With LAK on r2SCAN geometries, we obtain for an O atom (bonded to 3 In; 3.90 Å from the defect) at an O vacancy holding one H (charge +1; as H on metal; the missing O was bonded to 3 In; nearest metals In at 2.0 Å, In at 2.3 Å, In at 2.4 Å, In at 3.1 Å and In at 3.6 Å) in amorphous oxide with a metal composition of In:Ga:Zn = 10:1:1 (remark: such values missed their lab check; a learned potential made the glass) a nuclear quadrupole coupling constant C_Q of ¹⁷O of 4.91 MHz.
With optB88-vdW on rev-vdW-DF2 geometries, we obtain for an ordered monolayer of the aminosilane C22H49NSi (O-H* + R-SiMe2(NMe2) → O-SiMe2R* + HNMe2, R = octadecyl) on (0001) face of α-quartz (SiO2) carrying 9.7 geminal silanol groups per square nanometre (surface density 2.44 molecules per nm², 2 in each cell) (remark: this kind of calculation missed its lab check; such changes were mostly too negative) a work function shift ΔΦ on coating (vacuum-level step, excluding band bending) of -0.97 eV.
Calculations on bis(tert-butylimido)bis(dimethylamido)molybdenum adsorbed on a full inhibitor layer of 3-hexyne (bound by hexyne → C6H9* + ½ H2; 3.3 per nm²), less one molecule per cell, on bare Mo(110) (1.54 nm² cell) with transition-state theory on optB88-vdW//r2SCAN+rVV10 (remark: not checked against measurements; with estimated vibrations) yield an Arrhenius activation energy for molecular desorption (250 °C) of 1.05 eV, a 150 °C rate constant for desorption as the intact molecule, as log10(k/s⁻¹) of 7.1, a 250 °C rate constant for desorption as the intact molecule, as log10(k/s⁻¹) of 9.6 and a 350 °C rate constant for desorption as the intact molecule, as log10(k/s⁻¹) of 11.2.
Calculations on Ta (Im-3m) (in shear on (110) along [001], other stresses relaxed) with r2SCAN (remark: past the first instability in r2SCAN) yield a volumetric strain at a shear strain of 38.5% of 5.3 %.
With DD-r2SCAN, we obtain for Au on Si's site next to C on Si's site in diamond cubic Si (Fd-3m) (net spin 1 μB at charge 0 and 2 μB at charge -1) (remark: the spin is unsure; such values missed their lab check) a Franck–Condon shift dFC in charge state 0, from the geometry of charge state -1 of 0.10 eV, a Huang-Rhys parameter for charge state 0, from the relaxed geometry of charge state -1 of 5.0, an energy of the effective phonon mode at charge 0, 1D configuration coordinate for the 0/-1 transition of 20 meV, a Franck–Condon shift dFC in charge state -1, from the geometry of charge state 0 of 0.11 eV, a Huang-Rhys parameter for charge state -1, from the relaxed geometry of charge state 0 of 5.1 and an energy of the effective phonon mode at charge -1, 1D configuration coordinate for the 0/-1 transition of 21 meV.
Calculations on the gas-phase reaction SnH3(NiPr2) → SnH3(NHiPr) + propene with PBE0-D3(BJ) yield a transition-state imaginary wavenumber (magnitude) of 1086 cm-1, an interatomic distance between carbon and hydrogen in the transition state, for the bond that breaks of 1.687 Å, an interatomic distance between nitrogen and carbon in the transition state, for the bond that breaks of 1.586 Å and a r‡(N···H), forming of 1.147 Å.
With r2SCAN+rVV10, we obtain for ruthenium replacing cadmium in greenockite (cadmium sulfide) (remark: this charge state isn't settled) a QTAIM charge of the Ru atom with the defect in the 0 charge state of 0.82 e.
With r2SCAN+rVV10, we obtain for TaCl5 adsorbed on Ru(0001), with a full layer of H in fcc hollows (coverage 0.99 per nm², intact) a deformation energy of the substrate of 0.00 eV, an adsorbate distortion energy of 0.10 eV, an interaction energy of adsorbate and substrate frozen in their adsorbed geometries of -0.69 eV, an E_ads,nl (nonlocal dispersion part of the adsorption energy) of -0.53 eV, a zero-point energy change upon adsorption (ΔZPE) of 0.01 eV and a highest-frequency harmonic mode of the adsorbate of 426 cm-1.
With r2SCAN, we obtain for a V_O filled by two H in amorphous In-Ga-Zn-O, In:Ga:Zn = 3:2:1 (remark: a learned potential made the glass; not checked against measurements; in r2SCAN it would probably ionise first at some sites) a lowest single-hop barrier, standard deviation over sites (q = 0, H moves among the metals) of 0.30 eV and a standard deviation over sites of the lowest single-jump migration barrier (two metal–H to one metal–H plus OH, charge 0) of 0.48 eV.
With scalar-relativistic LDA, we obtain for an isolated neutral Y–Hg atom pair (pair energy minus the sum of the isolated-atom energies, lowest state found) (remark: not checked against measurements) an interaction energy at a separation of 0.8 Å of 690.4 eV, an interaction energy at a separation of 0.9 Å of 421.1 eV, an interaction energy at a separation of 1 Å of 262.7 eV, an interaction energy at a separation of 1.1 Å of 168.0 eV, an interaction energy at a separation of 1.2 Å of 109.6 eV and an interaction energy at a separation of 1.3 Å of 72.52 eV.
With HSE06, we obtain for vacant N site near the boundary between SiO2 and GaN(1-100) (depth 4.4 Å in GaN from interface 2, 4 Ga nearest neighbours) (remark: one site in one model; this method missed its lab check) an optical (vertical) defect level for charge 0 → -1, referenced to the valence band edge of GaN of 3.83 eV, an E(q = -1, geometry of q = 0) − E(q = -1, relaxed geometry) of 0.70 eV, an optical (vertical) defect level for charge -1 → 0, referenced to the valence band edge of GaN of 2.37 eV, an E(q = 0, geometry of q = -1) − E(q = 0, relaxed geometry) of 0.76 eV and a configuration coordinate displacement ΔQ for the 0/-1 transition of 3.1 amu^½ Å.
Calculations on the gas-phase dissociation HfCp2(OH)2⁺ → HfCp(OH)2⁺ + Cp with ωB97M-V//ωB97X-D3(BJ) (remark: not checked against measurements) yield an energy change on dissociation at 0 K of 1.77 eV.
With RPBE//rev-vdW-DF2, we obtain for the (101) surface of WSi2 (I4/mmm) (outer planes as cut: W/Si/Si/W at depths of 0.0/1.0/2.0/3.0 Å, axes: 3.2 × 3.2 × 7.9 Å) (remark: not checked against measurements) a work function of 3.73 eV. Experimentally, WSi2 (I4/mmm) has a work function of 4.62 eV.
With r2SCAN, we obtain for a Ga atom (bonded to 4 O; 2.21 Å from the defect) at interstitial H (charge -1; as H on metal; nearest metals Ga at 1.7 Å, Zn at 1.8 Å, Ga at 2.2 Å, Ga at 2.6 Å and In at 3.5 Å) in amorphous oxide with a metal composition of In:Ga:Zn = 1:3:6 (remark: such values missed their lab check; a learned potential made the glass; usually not the lowest form at this charge) a ⁷¹Ga C_Q of 11.4 MHz and a quadrupolar asymmetry parameter ηQ of 0.62.
Calculations on an O atom (bonded to 2 In and 2 Zn; 3.92 Å from the defect) at interstitial H (charge +1; as a hydroxyl; nearest metals Zn at 2.2 Å, Zn at 2.5 Å, In at 2.6 Å, In at 2.7 Å and Ga at 2.9 Å) in amorphous In-Ga-Zn oxide (In:Ga:Zn = 5:1:6) with HSE06 on r2SCAN geometries (remark: such values missed their lab check; a learned potential made the glass) yield a nuclear quadrupole coupling constant C_Q of ¹⁷O of -2.19 MHz.
With B2GP-PLYP-D3(BJ)//ωB97X-D3(BJ), we obtain for the dissociation of an isolated CoF(NH2) molecule into Co(NH2) and F⁻ upon capture of a free electron (remark: not checked against measurements) a minimum energy thermochemically required for the reaction at 0 K of 2.29 eV.